DFT results

zinc-blende aluminium arsenide (space group F-43m, No. 216), Zn_i defect, charge state +2 by HSE06 → Zn-As bond length (4 nearest As atoms) 2.50 Å, radial force constant kr between Zn and each of its 4 nearest As neighbours 3.6 eV/Å², Zn-Al bond length (6 nearest Al atoms) 2.94 Å, radial force constant kr between Zn and each of its 6 nearest Al neighbours 1.6 eV/Å²
amorphous HfO2 surface with an F coverage of 6.7 nm⁻², reaction Hf(HCOO)3* + F* → Hf vacancy + HfF(HCOO)3(g) at a top Hf atom (originally bonded to 5 F and 1 O), A = 1.19 nm² per surface cell by HSE06-D3(BJ)//r2SCAN+rVV10 (remark: not checked against measurements; a state may be metastable; one patch of a glass that a learned potential made; the surface is metastable, as it has a lower form) → energy change on desorption of the etch product 5.22 eV
gas-phase dissociation SiMe(NHMe)⁺ → SiMe + NHMe⁺ (rearranged) by ωB97M-V//ωB97X-D3(BJ) (remark: not checked against measurements) → ΔE_diss(0 K) 2.51 eV
short-circuited metal-ferroelectric-metal capacitor of P4mm BaTiO3(001) with RuO2-terminated SrRuO3(001) as the metal, 17 cation planes thick, ending in BaO, cubic perovskite SrRuO3 strained to fit the film, abrupt single-domain model, with Ca in place of all the outermost cations at its top interface, at the bottom electrode by RPBE on r2SCAN+rVV10 geometries (remark: the same calculation in r2SCAN+rVV10 missed its lab check; sensitive to spin; a band edge may be pinned at the Fermi level; a band edge is near the Fermi level in r2SCAN+rVV10, so carriers may spill into the film; includes any change in the interface's bonding) → ΔφBn on switching P from pointing toward the electrode to pointing away from it 0.75 eV